Computed values

Q: What does r2SCAN give for PdCu<sub>2</sub>Zn (P4/mmm, no. 123)?
A: The net spin moment is 0.0 Bohr magnetons per atom.

Q: What does r2SCAN give for Co<sub>5</sub>Al<sub>3</sub> (P4/mmm, no. 123)?
A: The maximum local magnetic moment is 2.20 Bohr magnetons, the μ<sub>0M</sub> is 0.76 T, the abs((N_↑ − N_↓)/(N_↑ + N_↓)) at E<sub>F</sub> is 6 % and the energy change from FM to the most stable non-FM ordering is 16 meV per magnetic atom.

Task: estimate the r2SCAN result for MnCo<sub>3</sub>Si<sub>6</sub> (P-3m1, no. 164).
Answer: formation energy per atom -0.4 eV/atom

Q: What does r2SCAN give for CaIrIn<sub>4</sub> (Pmma, no. 51)?
A: The modulus of elasticity in shear is 40 GPa and the Young's modulus (Y) is 101 GPa.

Task: estimate the r2SCAN result for pyrochlore gadolinium stannate.
Answer: formation energy per atom -2.8 eV/atom

Task: estimate the HSE06+D3 result for Ag<sub>2</sub>HfCl<sub>6</sub> (R-3, no. 148).
Answer: calculated band gap 4.5 eV

Task: estimate the r2SCAN result for the He interstitial in RbZr<sub>2</sub>Ti<sub>4</sub>Si<sub>10</sub>AsTe (Imm2, no. 44).
Answer: binding energy E<sub>b</sub> of one inserted He atom -0.82 eV, partial atomic volume of a single added He atom 7.9 Å³ and ΔM<sub>tot</sub> of the cell on adding one He atom 0.00 Bohr magnetons

Q: What does r2SCAN give for Li2CdGeO4 (Pmn21)?
A: The net spin moment is 0.0 Bohr magnetons per atom.

Task: estimate the r2SCAN result for AlB2-type scandium diboride.
Answer: formation energy per atom -0.9 eV/atom
Experimentally, it has a formation enthalpy of -63.3 kcal/mol (298 K).

Q: What does r2SCAN give for CaAl<sub>3</sub> (Pm-3m, no. 221)?
A: The net spin moment is 0.0 Bohr magnetons per atom.

Task: estimate the r2SCAN result for NiPdO<sub>3</sub> (P2<sub>1</sub>/c, no. 14).
Answer: V/N 10 Å³ per atom

Q: What does r2SCAN give for CuZn<sub>14</sub>Ga<sub>3</sub>Al<sub>6</sub>TaV<sub>7</sub>N<sub>32</sub> (P1, no. 1)?
A: The V/N is 11 Å³ per atom.

Task: estimate the r2SCAN result for trihafnium tetranitride (C2/c, no. 15).
Answer: bulk modulus K 204 GPa
When Hf3N4 (cubic (c-Hf3N4), I-43d) is measured, the bulk modulus is 227 GPa.

Task: estimate the r2SCAN+rVV10 result for LaMgSiO<sub>4</sub>F (C2/c, no. 15).
Answer: density 4.73 g/cm³ and atomisation energy per atom 6.46 eV/atom

Q: What does r2SCAN give for a (10-17)-oriented LaAcB<sub>4</sub>C<sub>2</sub> surface (R-3m, no. 166)?
A: The surface energy is 1.3 J m-2.

Q: What does r2SCAN+rVV10 give for the (100) surface of CuPd2WTe4 (P-42m)?
A: The work function is 4.6 eV.

Q: What does r2SCAN give for Li<sub>7</sub>AsO<sub>2</sub> (Fd-3m, no. 227)?
A: The bulk modulus K is 59 GPa.

Task: estimate the r2SCAN result for barium tetrafluoridobromate(III) (I-4, no. 82).
Answer: net spin moment 0.0 Bohr magnetons per atom

Task: estimate the r2SCAN result for ZnBeTe<sub>2</sub> (I-42d, no. 122).
Answer: formation energy per atom -0.5 eV/atom

Task: estimate the HSE06 result for In<sub>8</sub>Ga<sub>3</sub>AlAs<sub>12</sub> (P1, no. 1).
Answer: V/N 26 Å³ per atom

Task: estimate the r2SCAN+rVV10 result for Li<sub>3</sub>Tc<sub>2</sub>O<sub>8</sub>F (Pnma, no. 62).
Answer: calculated band gap 3.6 eV

Q: What does r2SCAN give for ZnGe2S3 (Imm2)?
A: The net spin moment is 0.0 Bohr magnetons per atom.

Task: estimate the r2SCAN result for Hf<sub>2</sub>Ni<sub>3</sub>Si<sub>5</sub> (Ibam, no. 72).
Answer: density 8.24 g/cm³, E<sub>hull</sub> (compound itself excluded from the hull) 81 meV per atom, atomisation energy per atom 5.60 eV/atom and electronic DOS g(E<sub>F</sub>) 0.17 per eV per atom

Task: estimate the r2SCAN+rVV10 result for CsAs<sub>2</sub>S<sub>3</sub> (Pmmn, no. 59).
Answer: formation energy per atom -0.6 eV/atom